1. V4AuGaC2 [P-6m2]: DFT (r2SCAN) C11 360 GPa, C12 104 GPa, C13 129 GPa, C33 341 GPa, C44 104 GPa
2. PdVF6 [P-1]: r²SCAN+U C11 51.7 GPa, C12 2.2 GPa, C13 26.1 GPa, C22 54.4 GPa, C23 28.3 GPa, C33 73.3 GPa